Computed values

Q: What does r2SCAN+rVV10 give for tetragonal (P42/nmc) Hf0.5Zr0.5O2 with Ce on 25% of the cation sites (stress-free, one quasi-random Hf12Zr12Ce8O64 cell)?
A: The volume/cation is 35.11 Å3.

Task: estimate the optB88-vdW//rev-vdW-DF2 result for the reaction Ni(dmap)* → Ni(CH3N(CH3)CH2C(CH3)O)* + H* on Si-terminated NiSi2(111) (dmap: 1-dimethylamino-2-propoxide) (remark: the same calculation in rev-vdW-DF2 missed its lab check; the barrier may be too low, as DFT didn't follow the whole path).
Answer: energy barrier for the surface reaction from the adsorbed initial state 1.50 eV